Calculated properties

Au2Cu (P-3m1), -0.75% biaxial strain in the (0001) plane | SevenNet-l3i5 (machine-learned potential) | energy relative to the unstrained cell: 0.870 meV/atom | mean in-plane stress, positive in tension: -1.122 GPa